{"formula": "InGaS2", "sg": "R3m", "case": "sheet, 1 layer", "xc": "PBE+D3(BJ)", "remark": "doubtful", "VBM depth below vacuum [eV]": 6.5}
{"formula": "HfO2", "sg": "P42/nmc", "case": "(100) surface, 5.4 Å film", "xc": "rVV10", "VBM depth below vacuum [eV]": 4.9}
{"formula": "InGaAsSb", "sg": "R3m", "case": "(11-20) surface, 8.8 Å film", "xc": "PBE", "VBM depth below vacuum [eV]": 4.8}
{"formula": "(11-20)-oriented sodium yttrium sulfide surface", "sg": "R-3m", "case": "6.0 Å thick", "xc": "PBE", "VBM depth below vacuum [eV]": 4.6}
{"formula": "(0001)-oriented gallium(III) selenide surface", "sg": "R-3c", "case": "8.8 Å thick", "xc": "WC", "VBM depth below vacuum [eV]": 6.0}
{"formula": "(11-20)-oriented ordered CdSe0.5Te0.5 surface", "sg": "R3m", "case": "9.1 Å thick", "xc": "optB88-vdW", "VBM depth below vacuum [eV]": 5.6}
{"formula": "moganite (silica)", "case": "(001) face, 3.4 Å thick", "experiment": "SiO2 (amorphous): ionisation energy = 9.4 eV", "xc": "TPSS", "VBM depth below vacuum [eV]": 8.4}
{"formula": "(010)-oriented GaAlS3 surface", "sg": "Cm", "case": "7.2 Å thick", "xc": "PBEsol", "VBM depth below vacuum [eV]": 5.5}